Simulation summary

PBE+D3(BJ) predicts that In3PSb2 (010) (Imm2) (6.7 Å thick film) has an IP of 4.79 eV.

PBEsol gives Ta substituting for Hf (site 2 of 2) in Hf3WSi8 (Amm2) (1 in 12) (remark: doubtful: the cells may differ in a second way, such as a distortion that only some of them made, so their differences needn't come from the stated change) an electronic density of states near the Fermi level (within about 0.4 eV) of 0.377 states/eV per atom.

optB88-vdW predicts that the (001) surface plane of frohbergite (FeTe2) (9.6 Å thick film) has an electronic density of states near the Fermi level (within about 0.2 eV) of 0.522 states/eV per atom, a spin polarisation near the Fermi level of -73.43 % and a maximum atom-resolved spin moment of 2.120 Bohr magnetons.

PBE gives a P-on-Se substitution (P_Se) in Cd3S2Se (I-4m2) (on 1 of 5 sublattice sites) (remark: doubtful: the moment doesn't fit the electron count, so bands are partly filled on this k-mesh) a net μ_spin per cell of 0.852 Bohr magnetons and a maximum atom-resolved spin moment of 0.191 Bohr magnetons.

HSE06 gives the (110) surface of zinc-blende SiGe (F-43m) (3.9 Å film, hydrogen-capped) a computed VBM–CBM gap of 2.92 eV. In experiments on Si0.5Ge0.5 (alloy, amorphous), the optical gap is 1.43 eV (film, hydrogenated a-Si,Ge:H, about 50 at.% Ge, magnetron sputtered, Tauc plot).

PBEsol gives C2NbSi (10-10) (P6_3mc) (8.3 Å thick film) an average distance from each atom to its closest neighbor of 1.922 angstrom, a z_max − z_min of the slab's atomic positions of 6.577 angstrom and a shortest interatomic distance of 1.821 angstrom.

HSE06@PBE gives B2MgS6Sr2 (100) (C2/m) (14.5 Å thick film) a computed VBM–CBM gap of 2.56 eV.

HSE06 predicts that an atomically thin sheet of BiGeSbTe4 (R3m) (number of layers: 1) (remark: doubtful) has an IP of 5.47 eV.

MS2 predicts that an atomically thin sheet of germanane (GeH) (P-3m1) (2 ML) has an electron affinity of 3.43 eV.

MACE-MPA-0 (machine-learned potential) predicts that neutral Hf on the Zr site (Hf_Zr) (next to 6 N) in CHf3N5Zr3 (P2/m) (vs. pure elements, 24 atoms/cell) has a ΔEf of -0.15 eV.

LDA+U gives CrNa2O4 (Cmcm) (remark: doubtful) an effective mass of electrons of 3.39 m0.

PET-OMAD-S (machine-learned potential) predicts that MoSi4W (Cmmm) has a lowest optical phonon frequency at Γ (imaginary shown as negative) of 182.1 cm⁻¹.

PBE predicts that Al4Sr (100) (I4/mmm) (4.5 Å thick film) has a surface energy γ of 0.85 J/m2.

LDA predicts that a neutral Sn vacancy defect (Vac_Sn) (site 2 of 3) in CuO2Sn (Pm) (24-atom supercell) has an electronic density of states near the Fermi level (within about 0.4 eV) of 0.314 states/eV per atom.

r2SCAN gives a Ge-on-Ga substitution (Ge_Ga) in Ga3In5Ir4 (P-43m) (on 1 of 6 sublattice sites) a cell parameter a of 6.190 angstrom, an average distance from the dopant site to its 4 nearest neighbors of 2.603 angstrom and a volume change per atom of -0.027 %.

HSE06@PBE predicts that the (001) surface of stishovite (SiO2) (P42/mnm) (5.4 Å film) has an electron affinity of 3.08 eV. As measured, SiO2 (phase not stated) has an electron affinity of 0.9 eV.

r2SCAN gives a neutral H interstitial (H_i) in cubic O3W (32-atom supercell) a net μ_spin per cell of 1 Bohr magnetons and a maximum atom-resolved spin moment of 0.384 Bohr magnetons.

MACE-MPA-0 (machine-learned potential) predicts that AlMn2Zn (P4/mmm) has a bulk modulus of 133 GPa.

rev-vdW-DF2 predicts that the (001) surface of WMo2 (Fmmm) (13.4 Å film) has a surface energy γ of 3.11 J/m2.

HSE06 gives C3PbSi2 (100) (Imm2) (8.2 Å thick film) (remark: doubtful: the step to a band edge, which was taken from another method's bands, may not hold here) an electron affinity of 4.81 eV.

PBEsol predicts that NTiZr (100) (Pmn2_1) (7.9 Å thick film) has an electronic density of states near the Fermi level (within about 0.2 eV) of 0.815 states/eV per atom.

PW91 predicts that the (11-20) surface of wurtzite GaAs (P63mc) (4.0 Å film) has a surface energy γ of 0.42 J/m2. In experiments on GaAs (F-43m), the surface energy is 0.76 J/m² (single crystal, (110) face, double cantilever beam).

PBE predicts that a neutral As vacancy defect (Vac_As) in AlAs (32-atom supercell) (remark: doubtful) has a net μ_spin per cell of 0.335 Bohr magnetons and a maximum atom-resolved spin moment of 0.016 Bohr magnetons.

LDA predicts that As2Nb (100) (C2/m) (4.0 Å thick film) has an average distance from each atom to its closest neighbor of 2.523 angstrom, a z_max − z_min of the slab's atomic positions of 3.246 angstrom and a shortest interatomic distance of 2.494 angstrom.

PBE predicts that GeN4SiSn (Pm) (remark: doubtful: it includes the strain energy of another functional's geometry) has a heat of formation of -0.19 eV atom⁻¹.

PBEsol predicts that NTi (110) (5.9 Å thick film) has a surface energy γ of 3.05 J/m2.

PBEsol predicts that an atomically thin sheet of SSeW (R3m) (2 ML) (remark: doubtful) has an IP of 5.74 eV.

r2SCAN+rVV10 predicts that a neutral B vacancy defect (Vac_B) (site 3 of 3) in hP12-B2W (P6_3/mmc) (48-atom supercell) has an electronic density of states near the Fermi level (within about 0.4 eV) of 0.267 states/eV per atom.

r2SCAN gives CuInO2 (11-20) (P3m1) (5.2 Å thick film) an electron affinity of 4.68 eV.

r2SCAN gives CaS3SeSn3 (P4/mmm) a Hill-averaged shear modulus GH of 31.78 GPa, a VRH-averaged elastic modulus E of 80.51 GPa, a largest normal-mode wavenumber at the simulation cell's Brillouin-zone center of 216.8 cm⁻¹ and an energy of mixing ΔE_mix (reference states: CaSn3Se4 and CaSn3S4, both in space group Pm-3m) of 12.86 meV/atom.

PBEsol gives a neutral O vacancy defect (Vac_O) (next to 2 Nb) in K2NbO6Ta (P4/mmm) (30-atom supercell) an average outward movement of the atoms coordinating the defect site of 0.173 angstrom and a maximum change in position of a host atom of 0.173 angstrom.

PET-OMat-S (machine-learned potential) predicts that Al4BGaN8Sc2 (I-4m2) has a Hill-averaged shear modulus GH of 71.14 GPa, a VRH-averaged elastic modulus E of 188.5 GPa and a largest normal-mode wavenumber at the simulation cell's Brillouin-zone center of 732.3 cm⁻¹.